First-principles data

At the rVV10 level, monoclinic SnHfSe2Te2 in No. 6 (remark: without LO-TO splitting) shows a maximum zone-center phonon frequency (no LO-TO splitting) of 191 cm⁻¹.
According to PET-MAD-S 1.6 (machine-learned potential), InAl4N5 in Imm2 (-3% biaxial strain in the (001) plane) has a volume of 11.0 Å³ per atom.
At the PBEsol+D3 level, tetragonal NaLiSO4 in No. 82 shows a second-order elastic constant C33 of 43.28 GPa, a second-order elastic constant C44 of 8.39 GPa, a Voigt-Reuss-Hill Poisson ratio ν_VRH of 0.389, a polycrystalline P-wave velocity of 4.823 km/s, a v_t (polycrystal) of 2.059 km/s and an elastic Debye temperature θ_D of 291.9 K.
According to r2SCAN meta-GGA, tetragonal CdKRbO2 in No. 107 has a volume of 22.9 Å³ per atom.